According to BEEF-vdW, 4H-ZnS in P63mc (-0.5% uniaxial strain along [0001]) has a strain energy of 0.230 meV per atom and a uniaxial stress σ (positive in tension) of -0.567 GPa.

According to DFT (LDA), tetragonal Re1 Rh1 Zr2 in P4/mmm, #123 (remark: doubtful: it includes the strain energy of another functional's geometry) has an enthalpy of formation of -0.59 eV atom⁻¹.

At the DFT-PBEsol level, trigonal Be1 S1 Se3 Zn3 in P3m1, #156 shows a θ$_D$ from elastic constants of 319.5 K.

According to BEEF-vdW, tetragonal C3 Hf2 Ti1 in I4/mmm, #139 has an enthalpy of formation of -0.92 eV atom⁻¹.

According to DFT-r2SCAN, tetragonal Cd4 Mg1 S4 Se1 in I$\bar{4}$, #82 has an electron effective mass m* of 0.18 m_0.

According to DFT-r2SCAN, trigonal Al1 As2 In2 N1 in P3m1, #156 has a lowest Γ-point phonon frequency excluding acoustic modes (imaginary reported as negative) of 51.56 1/cm.

At the PBEsol+DMFT level, orthorhombic Gd2 Mn1 Ni2 in Immm, #71 (remark: 4f levels left out) shows a calculated band gap of 0.00 eV.

According to r2SCAN+D3(BJ), orthorhombic At1 Cl3 in Cmc2$_1$, #36 has a maximum first-shell At–neighbour separation r$_{max}$ of 2.768 Å.

At the revTPSS level, monoclinic S1 Sn4 Sr2 Te5 in C2/m, #12 shows an orientationally averaged effective hole mass (harmonic average) of 0.122 m_0.

According to DFT-PBEsol, tetragonal Mg5 S2 Te3 in I$\bar{4}$m2, #119 has an atomic volume of 28.4 Å³ per atom.

At the DFT-PBEsol level, tetragonal K1 Li2 Rb1 Se2 in P4mm, #99 (+3% (110) biaxial strain, out-of-plane dimension fixed) shows a strain energy of 7.127 meV per atom and an average of the two in-plane principal stresses (tension taken as positive) of 1.469 GPa.

At the DFT-PBEsol level, orthorhombic Ag1 Mg1 Pd1 Pt1 in Pmmm, #47 shows a lowest Γ-point phonon frequency excluding acoustic modes (imaginary reported as negative) of 109.5 1/cm, a λ of 0.173 and an electronic mean free path at T = 300 K of 23.81 nm.